formula  space group  method  atomic volume [Å3/atom]
Sc₂Ba₂O₅  P4/mmm  LDA  15
Cd₈Pt  I4/mmm  r2SCAN  20